First-principles data

r2SCAN gives a configurationally random alloy of YAu0.267Mg0.733 (space group No. 221) a volume of 26.3 Å³ per atom.
r²SCAN+rVV10 with HSE06 band edges gives Pd on Mo's site in 2H-MoS2 (space group P63/mmc) a zero phonon line (electron capture at charge 0) of 0.80 eV, a relaxation energy (electron capture at charge 0) of 0.12 eV, a mean phonon energy (electron capture at charge 0) of 26 meV, a lower bound on the Huang Rhys factor (electron capture at charge 0) of 4.5, a classical barrier to nonradiative capture (electron capture at charge 0) of 0.98 eV and an emission peak if radiative (electron capture at charge 0) of 0.68 eV.
r2SCAN gives the (0001) Zr5Al3 surface (space group No. 193) (top layer half a layer of Zr, then Zr3Al3) a work function of 3.53 eV. In experiments on Zr5Al3 (phase not stated), the work function is 3 eV (1550 K, approximate).
r2SCAN predicts that the (10-1) V2Se3 surface (space group No. 11) (top layer Se, then Se and VSe) has an outer atoms move out from slab middle (Se) of 0.02 Å.
r²SCAN+rVV10 with HSE06 band edges predicts that F incorporated on the S sublattice in W2MoSe2S4 (space group No. 187) (2h position, fractional coordinates 1/3, 2/3, 0.41) has a unpaired electrons (charge +1) of 0.00, a unpaired electrons (charge 0) of 1 and a unpaired electrons (charge -1) of 0.00.
r2SCAN predicts that the (10-11) surface of ZrTiN2 (space group R-3m) (ending in half a plane of Zr over N) has a tensile surface stress averaged over directions of 1.6 N/m.
HSE06 gives F incorporated on the O sublattice paired with a vacancy on the Sn sublattice in rutile SnO2 (space group No. 136) (remark: F_O–v_Sn can rearrange into a lower defect; v_Sn(-4) may not be converged; v_Sn can rearrange into a lower defect) a binding energy (positive if they attract) (Fermi level at the conduction band's bottom) of 2.77 eV.
HSE06 predicts that Sn incorporated on the Bi sublattice in orthorhombic BiVO4 has a transition level above valence band (+1/-1) of 2.30 eV and a transition level below conduction band (+1/-1) of 1.43 eV.
HSE06 gives the (11-20) surface of Sr3In(BO3)3 (space group R-3) (ending in SrO over Sr, from the bulk band edges) an electron affinity of -0.45 eV.
r²SCAN with HSE06 band edges gives interstitial Mg in Mg2CdS3 (space group No. 43) (remark: further charges may be stable) a unpaired electrons (charge +2) of 0.00 and a unpaired electrons (charge +1) of 1.
HSE06 gives the (001) Na2PdCl4 surface (space group No. 130) (top layer PdCl4, then 4 Na, from the bulk band edges) an ionization potential of 7.88 eV.
HSE06 gives the (20-1) facet of grossite (CaAl4O7) (top layer Al, then 2 O, from the bulk band edges) an ionization potential of 7.89 eV.
DD-RSH-CAM gives Li on Sr's site in Sr3Al2As4 (space group C2/c) (site 4e at 0 0.1 0.25) a transition level above valence band (+1/-1) of 0.24 eV and a transition level below conduction band (+1/-1) of 1.67 eV.
DD-RSH-CAM predicts that F incorporated on the S sublattice in Cs2Ba3Cu2Sb2S10 (space group No. 12) (Wyckoff position 8j (0.17, 0.26, 0.23)) (remark: further charges may be stable) has a transition level above valence band (+1/-1) of 1.39 eV, a transition level below conduction band (+1/-1) of 1.70 eV, a transition level above valence band (-1/-3) of 2.33 eV and a transition level below conduction band (-1/-3) of 0.76 eV.
DD-RSH-CAM predicts that Mg incorporated on the Dy sublattice in Dy2O3 (space group No. 206) (crystallographic site 8a located at 0, 0, 0) (remark: further charges may be stable; 4f levels left out) has a transition level above valence band (+2/+1) of 1.88 eV, a transition level below conduction band (+2/+1) of 5.03 eV, a transition level above valence band (+1/-1) of 2.10 eV and a transition level below conduction band (+1/-1) of 4.81 eV.
r2SCAN gives Mo in dilute solid solution in hexagonal Mn3Ge (space group No. 194) (remark: it replaces Mn; with a chemical potential of -0.05 eV for the replaced atom) a heat of solution from its element of 0.11 eV.